Calculated properties

Crystal, Space group, System, Functional, Remark, Result
α-cristobalite SiO2(101) with a single-silanol density of 4.9 nm⁻², -, "band of the O-H stretch of weakly hydrogen-bonded OH bonded to Si (one mode per cell) at the reacting site after the step O-HfCl3* + Me2NNH2 → O-HfCl2(NHNMe2)* + HCl (earlier: HfCl4 binds at O-H and loses Cl as HCl), 1.6 nm² supercell", PBEsol, the product may have lower forms, ⟨d⟩ of the stretching bonds 0.975 Å
amorphous HfO2 with a surface OH density of 6.7 nm⁻², -, "N atom (bonded to H and 2 C, and to Hf of the surface) of intact adsorbed HNEt2, coverage 0.84 × 10¹⁴ cm⁻²", r2SCAN on r2SCAN+rVV10 geometries, "one small patch, and a learned potential made the glass", "ground-state Bader charge of N -1.18 e; final-state partial charge on N from Bader analysis, including the charge of the core hole -1.18 e; screening electrons gained by the adsorbate with the core hole (Bader count, which overstates charge transfer) 0.14"
4H-SiC, P63mc, "S on C's site next to a vacancy of C, on the hexagonal site of C and the hexagonal site of C, net spin 1 μB at charge +1 and 0 μB at charge 0", DD-r2SCAN, -, (0/+) CTL above the VBM 1.81 eV; (0/+) CTL below the CBM 1.69 eV
amorphous In-Ga-Zn oxide (In:Ga:Zn = 3:1:2), -, "O atom (neighbours Ga at 1.83 Å (which has 4 O), In at 2.11 Å (5 O), Zn at 2.18 Å (4 O), In at 2.33 Å (6 O); 1.65 Å from the defect) at an O vacancy (charge +2; the missing O was bonded to 1 In, 2 Ga and 1 Zn; nearest metals Zn at 2.2 Å, Ga at 2.3 Å, Ga at 2.4 Å, In at 2.5 Å and Zn at 3.4 Å)", LAK with a full core hole on r2SCAN geometries, such values missed their lab check; a learned potential made the glass, oxygen K-edge absorption threshold shift ΔE relative to the same atom in the absence of the defect 0.25 eV; E_centroid(with defect) − E_centroid(without defect) for the same atom's O K-edge absorption -0.23 eV
reaction Ru(EtCp)(dmpd)* → Ru(CH3C(CH2)CHC(CH2)CH2)(EtCp)* + H* on Ru(10-15) precovered with 1.2 dmpd per nm², -, "1.69 nm² cell, dmpd: 2,4-dimethylpentadienyl", harmonic transition-state theory on r2SCAN+rVV10//rev-vdW-DF2, "the same calculation in rev-vdW-DF2 missed its lab check on clean surfaces' barriers; may be too fast, as any rise to the separated fragments isn't counted", log10 of the rate constant of the forward reaction in s⁻¹ at 200 °C 7.6; log10 of the rate constant of the forward reaction in s⁻¹ at 300 °C 8.5; log10 of the rate constant of the forward reaction in s⁻¹ at 400 °C 9.1
2H-MoS2, P63/mmc, "Re on Mo's site, net spin 0 μB at charge +1 and 1 μB at charge 0", HSE06, such values missed their lab check, emission FWHM at 0 K for hole capture in charge state 0 0.18 eV
amorphous InGaZnO4 with 6.9 OH per nm², -, "reaction O-H* + Zr(NMe2)4 → O-Zr(NMe2)3* + HNMe2 (first ligand exchange), 1.16 nm² cell", r2SCAN+rVV10, one patch of a glass that a learned potential made, d(Zr–O) of the new bond in the product 2.14 Å
cassiterite (tin(IV) oxide), -, "S substitutional on O (S(O)), defect charge q = 0, n_def = 1 × 10^20 cm^-3, orientation-averaged", PBEsol (partly with r2SCAN force constants) + T-matrix and Boltzmann transport, the same calculation in r2SCAN missed its lab check, lattice thermal conductivity reduction at room temperature 23 %; Δ(1/κ) at room temperature 7.6 m K/kW
amorphous 1:3:6 indium-gallium-zinc oxide, -, "Ga atom (bonded to 4 O; 3.65 Å from the defect) at an O vacancy holding two H (charge 0; as two H on metals; the missing O was bonded to 1 Ga and 3 Zn; nearest metals Ga at 1.6 Å, Zn at 2.1 Å, Zn at 2.2 Å, Zn at 2.7 Å and Zn at 3.4 Å)", r2SCAN, not checked against measurements; a learned potential made the glass; with the core hole its sign may differ, initial-state contribution to the Ga 1s binding energy shift from the average over Ga atoms in the defect-free film 0.04 eV; initial-state Ga 1s core-level binding energy shift relative to the same atom in the defect-free structure -0.03 eV
substrate-free alpha-Ga2O3 film (R-3c corundum) with (10-10) orientation and 3 layers of cations, -, "clean slab, indexed to a 5.0 × 5.0 × 13.4 Å bulk cell", r2SCAN+rVV10, not checked against measurements, bulk polymorph energy of the parent structure relative to β (C2/m) -1.3 meV per cation
gaseous HfC20H40O5 in the saturated vapor over solid Hf2(thd)2(OiPr)6, -, "molecular crystal, space group P-1, Z = 1 per primitive cell, ordered model of a disordered crystal", rev-vdW-DF2, "this method missed its lab check on differences between like compounds; melting and decomposition are ignored; this method overstates metal-organics' vapor pressures, on average over tenfold; a very soft mode may overstate the entropy and pressure; this functional's sublimation energies depend on the pseudopotentials", mole fraction in the saturated vapor at a total pressure of 1 Torr 0.61
amorphous In-Ga-Zn oxide (In:Ga:Zn = 1:4:1), -, "O atom (bonded to 3 Ga; 2.97 Å from the defect) at an O vacancy (charge +2; the missing O was bonded to 3 Ga; nearest metals Ga at 2.3 Å, Ga at 2.3 Å, Ga at 2.9 Å, Zn at 3.0 Å and Ga at 3.0 Å)", HSE06 on r2SCAN geometries, such values missed their lab check; a learned potential made the glass; includes a lasting rearrangement of the glass, NQCC C_Q for ¹⁷O 6.12 MHz
"elementary step cyclo[CH(O)CH2CH2CHCHCH2CH2CH]* → 1,5-COD* + O* over Ir(100)", -, "cod: 1,5-cyclooctadiene", rev-vdW-DF2, this method missed its lab check, reaction barrier measured from the adsorbed reactant 0.73 eV
orthorhombic germanium(II) selenide, -, interstitial Pd (Pd(i)), r2SCAN+rVV10, -, distance between Pd and its nearest neighbor Ge in the +2 charge state 2.35 Å; distance between Pd and its nearest neighbor Ge in the +1 charge state 2.37 Å; distance between Pd and its nearest neighbor Ge in the 0 charge state 2.38 Å
indium monophosphide, -, "Se-P pair (Se(P)–P(In)), charge +1, atom: P with 3 P at 2.25 Å, part of the defect", PBEsol ΔSCF on r2SCAN geometries, "such values missed their lab check, which had only other elements; one k-point can split like atoms by about 0.3 eV", binding-energy shift of the P 2p photoemission peak from its position in the defect-free material 1.65 eV
"bare Ge(100), with buckled dimers (p(2×2))", -, "reaction AlMe3 → AlMe2* + Me* (dissociative adsorption), 1.28 nm² cell", r2SCAN+rVV10, a more strongly bound state lies off this path, change in the pre-reaction adsorption energy on including ZPE 0.04 eV